First-principles data

- Ni3Ag3Sn2 in P-4m2, tetragonal, point defect Fe_Ni (site 2 of 3), Fe doping level: 8.33%: WC average DOS within approximately ±0.4 eV of the Fermi level 0.573 states/eV per atom, electron spin polarization in an energy window around EF -8.13 %, net μ_spin per cell 2.619 Bohr magnetons, maximum spin magnetic moment on a single atom 2.562 Bohr magnetons
- Nb2MoSi6 in C222, orthorhombic, point defect Ta_Nb, Ta doping level: 25%: WC average DOS within approximately ±0.4 eV of the Fermi level 0.306 states/eV per atom
- CoNi3Ge2Si2 in Pm, monoclinic: RPBE average DOS within approximately ±0.4 eV of the Fermi level 0.354 states/eV per atom
- ZrTiN2 in R-3m, neutral N interstitial, 28-atom cell: PBEsol average DOS within approximately ±0.4 eV of the Fermi level 0.348 states/eV per atom
- sodium zinc antimonide (NaZnSb) in P4/nmm, tetragonal, point defect Cu_Zn, substituted fraction x = 1/8: PBEsol average DOS within approximately ±0.4 eV of the Fermi level 0.166 states/eV per atom
- corundum-type Ti2O3 in R-3c: r2SCAN average DOS within approximately ±0.4 eV of the Fermi level 0.372 states/eV per atom
- Ca3Hf3Sn2C2 in P-4m2, tetragonal, point defect Ta_Hf (site 1 of 2), Ta doping level: 8.33%: r2SCAN average DOS within approximately ±0.4 eV of the Fermi level 0.429 states/eV per atom
- Cr2VO4 in Fd-3m, cubic: PBEsol average DOS within approximately ±0.4 eV of the Fermi level 0.523 states/eV per atom, electron spin polarization in an energy window around EF 48.15 %, maximum spin magnetic moment on a single atom 3.009 Bohr magnetons
- Be10HfZr in P6/mmm, hexagonal: PBE average DOS within approximately ±0.4 eV of the Fermi level 0.245 states/eV per atom
- RuNi2Si6 in P-3m1, trigonal: PBEsol average DOS within approximately ±0.4 eV of the Fermi level 0.276 states/eV per atom
- Al2NAs in P3m1, trigonal: RPBE+D3 average DOS within approximately ±0.4 eV of the Fermi level 0.108 states/eV per atom
- WMoCuAl5 in P4/mmm, Ni substituting for Cu, 1 in 4: optB88-vdW (remark: doubtful) average DOS within approximately ±0.4 eV of the Fermi level 0.305 states/eV per atom
- CuO in P42/mmc, neutral O interstitial, 32-atom cell: PBEsol average DOS within approximately ±0.4 eV of the Fermi level 0.511 states/eV per atom
- Mn3PtNi2Sb3 in P3m1, trigonal, neutral point defect O_i, supercell of 36 atoms: PBEsol average DOS within approximately ±0.4 eV of the Fermi level 0.337 states/eV per atom, electron spin polarization in an energy window around EF 45.24 %, net μ_spin per cell 46.83 Bohr magnetons, maximum spin magnetic moment on a single atom 3.643 Bohr magnetons
- CaAl2Si2 in P-3m1, Ga substituting for Si, 25% Ga: PBE average DOS within approximately ±0.4 eV of the Fermi level 0.206 states/eV per atom
- Au2Cu in P-3m1, trigonal, point defect Zn_Au, substituted fraction x = 1/18: AM05 average DOS within approximately ±0.4 eV of the Fermi level 0.284 states/eV per atom
- Hg3PbS4 in Pm-3m: PBEsol average DOS within approximately ±0.4 eV of the Fermi level 0.256 states/eV per atom, GH 25.99 GPa, E_Hill 69.76 GPa, maximum phonon frequency at Γ (simulation cell) 230.0 1/cm
- SnSi2Ge3 in P3m1, trigonal, point defect Bi_Sn, substituted fraction x = 1/4: PBE average DOS within approximately ±0.4 eV of the Fermi level 0.166 states/eV per atom
- hcp copper in P6_3/mmc, hexagonal: PBEsol average DOS within approximately ±0.4 eV of the Fermi level 0.303 states/eV per atom
- Nb2Cd3Sb4 in P-43m, cubic: LDA average DOS within approximately ±0.4 eV of the Fermi level 0.712 states/eV per atom
- Ti2CN in P4/mmm, tetragonal: PBE average DOS within approximately ±0.4 eV of the Fermi level 0.303 states/eV per atom
- Sn3CdSeTe3 in Pmmm, orthorhombic: PBEsol average DOS within approximately ±0.4 eV of the Fermi level 0.194 states/eV per atom
- indium metal (In) in Fm-3m, cubic, point defect Hg_In, substituted fraction x = 1/27: PBE average DOS within approximately ±0.4 eV of the Fermi level 0.428 states/eV per atom
- NbWS3Se in P3m1: GFN1-xTB (tight binding) average DOS within approximately ±0.4 eV of the Fermi level 0.527 states/eV per atom
- GeSiCSn in R3m: revPBE+D3(BJ) average DOS within approximately ±0.4 eV of the Fermi level 0.056 states/eV per atom
- RhCu2Al2 in R3m, rhombohedral, point defect Si_Al (next to 6 Al, 3 Cu and 3 Rh), Si doping level: 7.14%: PBEsol average DOS within approximately ±0.4 eV of the Fermi level 0.472 states/eV per atom
- Ge6SiC in P3m1, trigonal, point defect Ga_Si, substituted fraction x = 1/4: PBE average DOS within approximately ±0.4 eV of the Fermi level 0.138 states/eV per atom
- CGeSi6 in P3m1, trigonal, point defect In_Ge, substituted fraction x = 1/4: PBEsol average DOS within approximately ±0.4 eV of the Fermi level 0.148 states/eV per atom
- tantalum trialuminide (TaAl3) in Pm-3m, cubic, point defect Au_Al, substituted fraction x = 1/24: LDA average DOS within approximately ±0.4 eV of the Fermi level 0.567 states/eV per atom
- PdNi in C2/m, monoclinic, point defect Ag_Ni, Ag doping level: 12.5%: PBEsol average DOS within approximately ±0.4 eV of the Fermi level 1.400 states/eV per atom, electron spin polarization in an energy window around EF -57.65 %, net μ_spin per cell 7.289 Bohr magnetons, maximum spin magnetic moment on a single atom 0.831 Bohr magnetons
- Si3Ge in Cc, monoclinic: GFN1-xTB (tight binding) average DOS within approximately ±0.4 eV of the Fermi level 0.183 states/eV per atom, ΔH_mix from the Ia-3 end members Si and Ge -75.35 meV atom⁻¹
- TiWSn4 in Fdd2: PBEsol average DOS within approximately ±0.4 eV of the Fermi level 0.573 states/eV per atom